DFT results

dissociation of AlOF2 into AlF2 and O in the gas phase by B2GP-PLYP-D3(BJ)//ωB97X-D3(BJ) (remark: not checked against measurements) → bond dissociation energy at 0 K 4.49 eV
Ru(CO)(PF3) + CO dissociation channel of the isolated Ru(CO)2(PF3) molecule by r2SCAN-D4//ωB97X-D3(BJ) (remark: not checked against measurements; a ground state's spin is unsure) → bond dissociation energy at 0 K 1.96 eV
gas-phase dissociation Se(iPr)Cl → SeCl + iPr by ωB97M-V//ωB97X-D3(BJ) (remark: not checked against measurements) → bond dissociation energy at 0 K 2.52 eV
gas-phase dissociation InH2(OMe) → InH2 + OCH3 by B2GP-PLYP-D3(BJ)//ωB97X-D3(BJ) (remark: not checked against measurements) → bond dissociation energy at 0 K 3.38 eV
Rh(CO) + PF3 dissociation channel of the isolated Rh(CO)(PF3) molecule by r2SCAN-D4//ωB97X-D3(BJ) (remark: not checked against measurements) → bond dissociation energy at 0 K 1.83 eV
gas-phase dissociation PH(NHMe)2 → PH(NHMe) + NHMe by r2SCAN-D4//ωB97X-D3(BJ) (remark: not checked against measurements) → bond dissociation energy at 0 K 2.83 eV
CoH(CO) + CO dissociation channel of the isolated CoH(CO)2 molecule by r2SCAN-D4//ωB97X-D3(BJ) (remark: not checked against measurements) → bond dissociation energy at 0 K 1.27 eV
gas-phase dissociation SnEtCl2 → SnEtCl + Cl by CCSD(T)//ωB97X-D3(BJ) (remark: not checked against measurements) → bond dissociation energy at 0 K 2.55 eV
dissociation of C2H5I into C2H5 and I in the gas phase, parent molecule: iodoethane by B2GP-PLYP-D3(BJ)//ωB97X-D3(BJ) (remark: not checked against measurements) → bond dissociation energy at 0 K 2.28 eV
dissociation of FeF2(CO)3 into FeF(CO)3 and F in the gas phase by PBE0-D3(BJ)//ωB97X-D3(BJ) (remark: not checked against measurements; a ground state's spin is unsure) → bond dissociation energy at 0 K 3.73 eV
dissociation of SiHCl2Br into SiHClBr and Cl in the gas phase by CCSD(T)//ωB97X-D3(BJ) (remark: not checked against measurements) → bond dissociation energy at 0 K 4.67 eV
dissociation of BBr3(CO) into BBr2(CO) and Br in the gas phase by r2SCAN-D4//ωB97X-D3(BJ) (remark: not checked against measurements) → bond dissociation energy at 0 K 2.60 eV